| Crystal | Space group | Case | Theory | Remark | Result |
|---|---|---|---|---|---|
| alpha-Al₂O₃ | R-3c, rhombohedral | C_Al–C_Al complex, defect with inversion symmetry only, q = +4 | HSE06 at r2SCAN's lattice | - | 2nd shortest d(C–O) at the defect 1.258 Å; length of the shortest C–O bond at the defect center 1.258 Å |
| clean Pd(111) surface | - | C atom (in CO; bonded to O, and to 3 Pd of the surface) of the adsorbed product of the step CoCp(CO)2 → Co(C5H5)(CO)* + CO*, surface coverage 0.95 nm⁻² | r2SCAN+rVV10 | may be in another magnetic state; the product may have lower forms | carbon–oxygen bond length 1.18 Å; shortest C–Pd_surf bond distance 2.04 Å; longest adsorbate–surface C–Pd bond 2.05 Å; height above the topmost non-hydrogen atom of the adsorbate-free surface 1.4 Å |
| hydroxyl-covered m-HfO₂(-111) with terminal OH at 2.3/nm², bridging OH at 2.3/nm² and H₂O at 2.3/nm² | - | C atom (bonded to O and Mo; one of 6 alike) of intact adsorbed Mo(CO)6, surface coverage 0.76 nm⁻² | r2SCAN+rVV10 | - | carbon–oxygen bond length 1.14 Å; carbon–molybdenum bond length 2.06 Å; height above the topmost non-hydrogen atom of the adsorbate-free surface 2.4 Å |
| monoclinic ZrO2 | P21/c | C on O's site next to Y on Zr's site, charge -1, at a 4-fold site of O, C1 symmetry | r2SCAN meta-GGA | - | C-O bond distance at the defect site 1.556 Å; net integrated spin magnetization 0 Bohr magnetons |
| hydroxylated wurtzite ZnO(10-10), with 3.0 terminal OH, 3.0 bridging OH and 3.0 H2O per nm² | - | C atom (in C5H7O2; bonded to O and 2 C; one of 2 alike) of reacted acetylacetone (enol) (split into C5H7O2 (on Zn) and H (on O)), coverage 0.75 per nm² | r2SCAN+rVV10 | other products may be lower | carbon–oxygen bond length 1.26 Å; smallest bond length d(C–C) 1.41 Å; upper end of the C–C bond-length range 1.50 Å; height above the topmost non-hydrogen atom of the adsorbate-free surface 1.4 Å |
| clean Ir(111) surface | - | C atom (in C2CoNO3; bonded to O and Co, and to Ir of the surface) of reacted Co(CO)3(NO) (split into C2CoNO3 (on Ir) and CO (on Ir)), surface coverage 0.98 nm⁻² | r2SCAN+rVV10 | other products may be lower | carbon–oxygen bond length 1.17 Å; carbon–cobalt bond length 1.91 Å; adsorbate–surface C–Ir bond length 1.99 Å; height above the topmost non-hydrogen atom of the adsorbate-free surface 2.1 Å |